DFT results

- ordered TiNi₂Ga₀.₅Al₀.₅ in P4/mmm, #123: r²SCAN absorption of a small sphere in water (400 to 700 nm) 10 μm²/μm³, absorption of a small sphere in water (700 to 1350 nm) 7.5 μm²/μm³
- Cu₃PdZr₄ in Cm, #8: r²SCAN absorption of a small sphere in water (400 to 700 nm) 18 μm²/μm³, absorption of a small sphere in water (700 to 1350 nm) 4.3 μm²/μm³
- Zr8CN2 in C2/m: r²SCAN absorption of a small sphere in water (400 to 700 nm) 16 μm²/μm³, absorption of a small sphere in water (700 to 1350 nm) 5.9 μm²/μm³
- FeNi₃P₂ in Ibam, #72: r²SCAN absorption of a small sphere in water (400 to 700 nm) 16 μm²/μm³, absorption of a small sphere in water (700 to 1350 nm) 4.6 μm²/μm³
- ordered Hf₀.₅Ti₀.₅Ta₇ in Cmmm, #65: r²SCAN absorption of a small sphere in water (400 to 700 nm) 20 μm²/μm³, absorption of a small sphere in water (700 to 1350 nm) 3.1 μm²/μm³
- NbW4Si10 in I4/mmm: r²SCAN absorption of a small sphere in water (400 to 700 nm) 4.4 μm²/μm³, absorption of a small sphere in water (700 to 1350 nm) 2.9 μm²/μm³
- N₅ScTi₄ in Immm, #71: r²SCAN absorption of a small sphere in water (400 to 700 nm) 39 μm²/μm³, absorption of a small sphere in water (700 to 1350 nm) 3.1 μm²/μm³
- Ir₃RhSi₄Sr₂ in P4̄m2, #115: r²SCAN absorption of a small sphere in water (400 to 700 nm) 21 μm²/μm³, absorption of a small sphere in water (700 to 1350 nm) 5.4 μm²/μm³
- Al₂CaRh₂ in P4/mbm, #127: r²SCAN absorption of a small sphere in water (400 to 700 nm) 18 μm²/μm³, absorption of a small sphere in water (700 to 1350 nm) 6.9 μm²/μm³
- IrSi₃V₁₂ in Pmmm, #47: r²SCAN absorption of a small sphere in water (400 to 700 nm) 11 μm²/μm³, absorption of a small sphere in water (700 to 1350 nm) 3.0 μm²/μm³
- Sr2Au4Ge3Sb in P-4m2: r²SCAN absorption of a small sphere in water (400 to 700 nm) 20 μm²/μm³, absorption of a small sphere in water (700 to 1350 nm) 7.1 μm²/μm³
- La2IrPt3Si4 in P-4m2: r²SCAN absorption of a small sphere in water (400 to 700 nm) 16 μm²/μm³, absorption of a small sphere in water (700 to 1350 nm) 7.4 μm²/μm³
- Mg₄NiY in Pmma, #51: r²SCAN absorption of a small sphere in water (400 to 700 nm) 19 μm²/μm³, absorption of a small sphere in water (700 to 1350 nm) 4.7 μm²/μm³
- Au₂Ca₅Pd in Pbam, #55: r²SCAN absorption of a small sphere in water (400 to 700 nm) 49 μm²/μm³, absorption of a small sphere in water (700 to 1350 nm) 5.4 μm²/μm³
- BiIrTe in P2₁/c, #14: r2SCAN+rVV10 absorption of a small sphere in water (400 to 700 nm) 7.9 μm²/μm³, absorption of a small sphere in water (700 to 1350 nm) 1.7 μm²/μm³
- vanadium(IV) selenide in R3̄m, #166: r2SCAN+rVV10 absorption of a small sphere in water (400 to 700 nm) 15 μm²/μm³, absorption of a small sphere in water (700 to 1350 nm) 3.5 μm²/μm³
- Ga₂Ru₃Sc in Cmmm, #65: r²SCAN absorption of a small sphere in water (400 to 700 nm) 12 μm²/μm³, absorption of a small sphere in water (700 to 1350 nm) 7.4 μm²/μm³
- MgRhIn2 in Cmcm: r²SCAN absorption of a small sphere in water (400 to 700 nm) 17 μm²/μm³, absorption of a small sphere in water (700 to 1350 nm) 4.7 μm²/μm³
- La₄MgSc in P4/mmm, #123: r²SCAN absorption of a small sphere in water (400 to 700 nm) 17 μm²/μm³, absorption of a small sphere in water (700 to 1350 nm) 3.8 μm²/μm³
- Ag₃Ca in Pmmn, #59: r²SCAN absorption of a small sphere in water (400 to 700 nm) 47 μm²/μm³, absorption of a small sphere in water (700 to 1350 nm) 2.3 μm²/μm³
- CaIn₄Ni in Cmcm, #63: r²SCAN absorption of a small sphere in water (400 to 700 nm) 14 μm²/μm³, absorption of a small sphere in water (700 to 1350 nm) 3.8 μm²/μm³
- Cu₄LaPd in P6̄m2, #187: r²SCAN absorption of a small sphere in water (400 to 700 nm) 21 μm²/μm³, absorption of a small sphere in water (700 to 1350 nm) 5.3 μm²/μm³
- Se₄TaZr in C2/m, #12: r2SCAN+rVV10 absorption of a small sphere in water (400 to 700 nm) 20 μm²/μm³, absorption of a small sphere in water (700 to 1350 nm) 6.6 μm²/μm³
- Au₂Ba₃Ga₄ in C2/m, #12: r²SCAN absorption of a small sphere in water (400 to 700 nm) 26 μm²/μm³, absorption of a small sphere in water (700 to 1350 nm) 6.2 μm²/μm³
- CaGaRh₃Si in P6̄m2, #187: r²SCAN absorption of a small sphere in water (400 to 700 nm) 23 μm²/μm³, absorption of a small sphere in water (700 to 1350 nm) 4.3 μm²/μm³
- Hf4Zr3In in Immm: r²SCAN absorption of a small sphere in water (400 to 700 nm) 16 μm²/μm³, absorption of a small sphere in water (700 to 1350 nm) 4.3 μm²/μm³
- AlGaNiRu in Pmmm, #47: r²SCAN absorption of a small sphere in water (400 to 700 nm) 18 μm²/μm³, absorption of a small sphere in water (700 to 1350 nm) 5.5 μm²/μm³
- Fe₄Ni₃ in I4/mmm, #139: r²SCAN absorption of a small sphere in water (400 to 700 nm) 16 μm²/μm³, absorption of a small sphere in water (700 to 1350 nm) 5.0 μm²/μm³
- Pu2ClF6 in Immm: r2SCAN+U absorption of a small sphere in water (400 to 700 nm) 2.1 μm²/μm³, absorption of a small sphere in water (700 to 1350 nm) 0.22 μm²/μm³
- Bi2SbTe in R-3m: r2SCAN+rVV10 absorption of a small sphere in water (400 to 700 nm) 4.7 μm²/μm³, absorption of a small sphere in water (700 to 1350 nm) 1.5 μm²/μm³
- In₅RhYb in P4/mmm, #123: r²SCAN absorption of a small sphere in water (400 to 700 nm) 14 μm²/μm³, absorption of a small sphere in water (700 to 1350 nm) 4.3 μm²/μm³
- AgAu₄Ba₂Si₃ in P4̄m2, #115: r²SCAN absorption of a small sphere in water (400 to 700 nm) 22 μm²/μm³, absorption of a small sphere in water (700 to 1350 nm) 7.3 μm²/μm³